First-principles data

At the DFT (r2SCAN) level, tetragonal Y2MgPt3Ga4 (space group P-4m2) shows a 4d-projected electron count per Y site in the occupied bands of 2.0, an occupied Y 4d band center relative to the Fermi level of -2.50 eV, a 5d-projected electron count per Pt site in the occupied bands of 9.0, an occupied Pt 5d band center relative to the Fermi level of -3.71 eV, a 4s-projected electron count per Ga site in the occupied bands of 1.2 and an occupied Ga 4s band center relative to the Fermi level of -6.97 eV. At the DFT (r2SCAN) level, rhombohedral Cu3Cr8GeS16 (space group R3m) shows a 3d-projected electron count per Cu site in the occupied bands of 9.6, an occupied Cu 3d band center relative to the Fermi level of -2.03 eV, a 3d-projected electron count per Cr site in the occupied bands of 4.7, an occupied Cr 3d band center relative to the Fermi level of -2.46 eV, a 4s-projected electron count per Ge site in the occupied bands of 1.3 and an occupied Ge 4s band center relative to the Fermi level of -11.06 eV. According to r2SCAN+rVV10, tetragonal LaCu2Sb2O4S2 (space group I4/mmm) has a 5s-projected electron count per Sb site in the occupied bands of 1.7, an occupied Sb 5s band center relative to the Fermi level of -7.64 eV, a 5p-projected electron count per Sb site in the occupied bands of 1.5, an occupied Sb 5p band center relative to the Fermi level of -5.08 eV, a 2p-projected electron count per O site in the occupied bands of 4.9 and an occupied O 2p band center relative to the Fermi level of -4.30 eV. According to DFT (r2SCAN), SrYO(BO3) (space group Pnma) has a 4d-projected electron count per Y site in the occupied bands of 1.2, a VBM-referenced center of mass of the occupied Y 4d partial DOS of -2.02 eV, a 2p-projected electron count per B site in the occupied bands of 1.0, a VBM-referenced center of mass of the occupied B 2p partial DOS of -4.04 eV, a 2p-projected electron count per O site in the occupied bands of 5.0 and a VBM-referenced center of mass of the occupied O 2p partial DOS of -2.01 eV. According to DFT (r2SCAN), L12 Ag3Au (space group Pm-3m) has a 4d-projected electron count per Ag site in the occupied bands of 9.9, an occupied Ag 4d band center relative to the Fermi level of -4.71 eV, a 5d-projected electron count per Au site in the occupied bands of 9.8 and an occupied Au 5d band center relative to the Fermi level of -4.33 eV. At the DFT (r2SCAN) level, hexagonal V4AuGaN2 (space group P-6m2) shows a 4p-projected electron count per Ga site in the occupied bands of 2.3, an occupied Ga 4p band center relative to the Fermi level of -3.54 eV, a 2p-projected electron count per N site in the occupied bands of 4.1 and an occupied N 2p band center relative to the Fermi level of -6.55 eV. According to DFT (r2SCAN), tetragonal MgZrIr4Zn2 (space group P4/mmm) has a 4d-projected electron count per Zr site in the occupied bands of 3.1, an occupied Zr 4d band center relative to the Fermi level of -3.11 eV, a 5d-projected electron count per Ir site in the occupied bands of 8.3, an occupied Ir 5d band center relative to the Fermi level of -2.39 eV, a 3d-projected electron count per Zn site in the occupied bands of 10 and an occupied Zn 3d band center relative to the Fermi level of -6.78 eV. According to r2SCAN+U, triclinic CdV2(P2O7)2 (space group P-1) has a 4d-projected electron count per Cd site in the occupied bands of 10, a VBM-referenced center of mass of the occupied Cd 4d partial DOS of -8.30 eV, a 3d-projected electron count per V site in the occupied bands of 3.0, a VBM-referenced center of mass of the occupied V 3d partial DOS of -2.41 eV, a 3p-projected electron count per P site in the occupied bands of 1.0 and a VBM-referenced center of mass of the occupied P 3p partial DOS of -7.00 eV. According to DFT (r2SCAN), cubic Rh7Sb (space group Fm-3m) has a 4d-projected electron count per Rh site in the occupied bands of 8.2, an occupied Rh 4d band center relative to the Fermi level of -2.88 eV, a 5s-projected electron count per Sb site in the occupied bands of 1.5, an occupied Sb 5s band center relative to the Fermi level of -10.68 eV, a 5p-projected electron count per Sb site in the occupied bands of 3.0 and an occupied Sb 5p band center relative to the Fermi level of -5.45 eV. According to DFT (r2SCAN), tetragonal Ti2Pt2GaSb (space group I-42d) has a 3d-projected electron count per Ti site in the occupied bands of 2.8, a VBM-referenced center of mass of the occupied Ti 3d partial DOS of -1.76 eV, a 5d-projected electron count per Pt site in the occupied bands of 8.9, a VBM-referenced center of mass of the occupied Pt 5d partial DOS of -4.07 eV, a 4s-projected electron count per Ga site in the occupied bands of 1.3 and a VBM-referenced center of mass of the occupied Ga 4s partial DOS of -6.39 eV. According to DFT (r2SCAN), tetragonal V2MnIr2CuGa2 (space group P-4m2) has a 3d-projected electron count per Cu site in the occupied bands of 9.7, an occupied Cu 3d band center relative to the Fermi level of -3.55 eV, a 4s-projected electron count per Ga site in the occupied bands of 1.2, an occupied Ga 4s band center relative to the Fermi level of -8.22 eV, a 4p-projected electron count per Ga site in the occupied bands of 2.7 and an occupied Ga 4p band center relative to the Fermi level of -4.32 eV. At the DFT (r2SCAN) level, Ca2PtIrO6 (space group C2/m) shows a 5d-projected electron count per Pt site in the occupied bands of 7.7, a VBM-referenced center of mass of the occupied Pt 5d partial DOS of -4.66 eV, a 5d-projected electron count per Ir site in the occupied bands of 6.7, a VBM-referenced center of mass of the occupied Ir 5d partial DOS of -3.74 eV, a 2p-projected electron count per O site in the occupied bands of 5.0 and a VBM-referenced center of mass of the occupied O 2p partial DOS of -4.40 eV. According to DFT (r2SCAN), tetragonal LaFe4Ga8 (space group I4/mmm) has a 4s-projected electron count per Ga site in the occupied bands of 1.1, an occupied Ga 4s band center relative to the Fermi level of -6.73 eV, a 4p-projected electron count per Ga site in the occupied bands of 2.2 and an occupied Ga 4p band center relative to the Fermi level of -4.02 eV. According to DFT (r2SCAN), orthorhombic Tb6Ni2Ga (space group Immm) has a 5d-projected electron count per Tb site in the occupied bands of 2.1, an occupied Tb 5d band center relative to the Fermi level of -1.60 eV, a 3d-projected electron count per Ni site in the occupied bands of 8.8, an occupied Ni 3d band center relative to the Fermi level of -2.12 eV, a 4s-projected electron count per Ga site in the occupied bands of 1.2 and an occupied Ga 4s band center relative to the Fermi level of -6.25 eV. At the DFT (r2SCAN) level, Ni6AlB2 (space group Immm) shows a 3d-projected electron count per Ni site in the occupied bands of 8.8, an occupied Ni 3d band center relative to the Fermi level of -2.30 eV, a 3p-projected electron count per Al site in the occupied bands of 2.4, an occupied Al 3p band center relative to the Fermi level of -4.53 eV, a 2p-projected electron count per B site in the occupied bands of 2.7 and an occupied B 2p band center relative to the Fermi level of -5.42 eV. According to r2SCAN+U, monoclinic Ra2Cr2Ti4O13 (space group C2/m) has a 3d-projected electron count per Cr site in the occupied bands of 4.1, a VBM-referenced center of mass of the occupied Cr 3d partial DOS of -2.19 eV, a 3d-projected electron count per Ti site in the occupied bands of 2.0, a VBM-referenced center of mass of the occupied Ti 3d partial DOS of -3.68 eV, a 2p-projected electron count per O site in the occupied bands of 5.0 and a VBM-referenced center of mass of the occupied O 2p partial DOS of -3.04 eV. At the DFT (r2SCAN) level, Pd7InBi2As2 (space group C2/m) shows a 4d-projected electron count per Pd site in the occupied bands of 9.3, an occupied Pd 4d band center relative to the Fermi level of -3.14 eV, a 5s-projected electron count per In site in the occupied bands of 1.2, an occupied In 5s band center relative to the Fermi level of -5.94 eV, a 5p-projected electron count per In site in the occupied bands of 2.0 and an occupied In 5p band center relative to the Fermi level of -3.68 eV. At the DFT (r2SCAN) level, Tl2PaF7 (space group C2/c) shows a 5f-projected electron count per Pa site in the occupied bands of 1.3, a VBM-referenced center of mass of the occupied Pa 5f partial DOS of -2.91 eV, a 2p-projected electron count per F site in the occupied bands of 5.4 and a VBM-referenced center of mass of the occupied F 2p partial DOS of -2.67 eV. At the DFT (r2SCAN) level, tetragonal RhHf2N2 (space group I4/mmm) shows a 4d-projected electron count per Rh site in the occupied bands of 8.1, an occupied Rh 4d band center relative to the Fermi level of -3.31 eV, a 5d-projected electron count per Hf site in the occupied bands of 2.4, an occupied Hf 5d band center relative to the Fermi level of -4.53 eV, a 2p-projected electron count per N site in the occupied bands of 4.1 and an occupied N 2p band center relative to the Fermi level of -5.70 eV. According to r2SCAN+rVV10, SnAsI5 (space group P-1) has a 5p-projected electron count per I site in the occupied bands of 5.1 and a VBM-referenced center of mass of the occupied I 5p partial DOS of -2.22 eV. At the DFT (r2SCAN) level, cubic Cs4SrPb3F12 (space group Im-3m) shows a 5p-projected electron count per Cs site in the occupied bands of 5.9, a VBM-referenced center of mass of the occupied Cs 5p partial DOS of -7.72 eV, a 6s-projected electron count per Pb site in the occupied bands of 1.9, a VBM-referenced center of mass of the occupied Pb 6s partial DOS of -5.31 eV, a 6p-projected electron count per Pb site in the occupied bands of 0.7 and a VBM-referenced center of mass of the occupied Pb 6p partial DOS of -4.35 eV. At the DFT (r2SCAN) level, AcAgHg (space group P-6m2) shows a 6d-projected electron count per Ac site in the occupied bands of 2.5, an occupied Ac 6d band center relative to the Fermi level of -2.27 eV, a 5f-projected electron count per Ac site in the occupied bands of 0.4, an occupied Ac 5f band center relative to the Fermi level of -2.40 eV, a 4d-projected electron count per Ag site in the occupied bands of 9.8 and an occupied Ag 4d band center relative to the Fermi level of -4.96 eV. At the DFT (r2SCAN) level, BaGd2O4 (space group Fd-3m) shows a 2p-projected electron count per O site in the occupied bands of 5.0 and a VBM-referenced center of mass of the occupied O 2p partial DOS of -1.59 eV. At the DFT (r2SCAN) level, tetragonal Ba2Zn4GeSi3 (space group P-4m2) shows a 5p-projected electron count per Ba site in the occupied bands of 6.0, an occupied Ba 5p band center relative to the Fermi level of -13.36 eV, a 3d-projected electron count per Zn site in the occupied bands of 10, an occupied Zn 3d band center relative to the Fermi level of -7.50 eV, a 4s-projected electron count per Ge site in the occupied bands of 1.7 and an occupied Ge 4s band center relative to the Fermi level of -8.22 eV.